HSE06-D3(BJ)//r²SCAN+rVV10 run on β-Si3N4(0001) with 6.0 OH and 6.0 NH per nm², MoCl5 adsorbed on a full inhibitor layer of bis(dimethylamino)dimethylsilane (bound by SiMe2(NMe2)2 + H* → SiC4H12N* + C2H7N; 2.0 per nm²), 1.50 nm² cell (remark: not checked against measurements; the slab has a lower form) finished: adsorption energy for molecular (undissociated) adsorption, negative if favourable = -0.59 eV